First-principles data

vacancy-compensated Mg-doped ZrO2 in the antipolar Pbca structure, 6.25% Mg on cation sites, 3.12% V_O on O sites (Zr30Mg2O62 SQS supercell, one configuration, matched to the polar phase's (001) plane at -2% biaxial strain, own lowest-energy orientation) was studied in DFT (r2SCAN) (remark: not checked against measurements), where its shortest edge of the pseudocubic cell equals 4.976 Å, its middle edge of the pseudocubic cell equals 5.152 Å and its longest edge of the pseudocubic cell equals 5.251 Å.
Pbcn-phase Hf0.75Zr0.25O2 with Ge substituting 3.12% of the cations (fully relaxed, single Hf23Zr8GeO64 SQS) was studied in DFT (LDA) (remark: not checked against measurements), where its shortest edge of the pseudocubic cell equals 4.906 Å, its middle edge of the pseudocubic cell equals 5.121 Å and its longest edge of the pseudocubic cell equals 5.587 Å.
nitrogen-doped Hf0.5Zr0.5O2, monoclinic P21/c polymorph, 3.12% anion-site substitution, 1.56% of O sites vacant as compensation (Hf16Zr16O61N2 SQS supercell, one configuration, matched to the polar phase's (111) plane at -2% biaxial strain, own lowest-energy orientation) was studied in DFT (r2SCAN) (remark: not checked against measurements; the monoclinic phase is strongly distorted), where its shortest edge of the pseudocubic cell equals 5.065 Å, its middle edge of the pseudocubic cell equals 5.172 Å and its longest edge of the pseudocubic cell equals 5.367 Å.
vacancy-compensated Pr-doped Hf0.5Zr0.5O2 in the antipolar Pbca structure, 6.25% Pr on cation sites, 1.56% V_O on O sites (fully relaxed, single Hf15Zr15Pr2O63 SQS) was studied in r2SCAN+rVV10 (remark: not checked against measurements), where its shortest edge of the pseudocubic cell equals 5.038 Å, its middle edge of the pseudocubic cell equals 5.105 Å and its longest edge of the pseudocubic cell equals 5.266 Å.